a mean-field microkinetic model on rev-vdW-DF2 (worse than guessing on published processes) predicts that thermal ALD of Ir on Ir(100) from Ir(C2H4)2Cp, then O3, then H2 (doses: 10 Pa for 2 s then 100 Pa for 10 s then 100 Pa for 10 s, with 5 s purges) (remark: this model missed its lab check; the model has no sink for the precursor's carbon, so any that stays limits growth; etching; that may be false, as this functional puts deposition too far uphill; the outcome rests on a by-product's vapour pressure, which is very unsure; etching may be this functional's error) has a net growth per cycle (GPC) of Ir at 400 °C of -5.2 atoms/nm².